{"compound": "monoclinic AlIn5P4As2", "space_group": "Pm", "system": "germanium substituting for phosphorus (site 3 of 4), 1-in-16 replacement", "method": "PET-OMat-S+D3(BJ) (machine-learned potential)", "ΔE_sub [eV]": 1.3}
{"compound": "trigonal Cr3TiC2Si2", "space_group": "P3m1", "system": "nitrogen substituting for carbon (next to 3 Cr and 3 Ti), 1-in-8 replacement", "method": "PBEsol", "ΔE_sub [eV]": -1.4}